We ran r2SCAN+U+rVV10 on CuIBr (space group P21/c) and found that its unscreened plasma frequency is 2.99 eV, its v_F,rms is 3.95 ×10⁵ m/s, its figure of merit ρ_0λ is 27.6 ×10⁻¹⁶ Ω m², its minimum plasma frequency is 0.58 eV, its maximum plasma frequency is 4.87 eV and its ρ × λ (best axis) is 12.7 ×10⁻¹⁶ Ω m².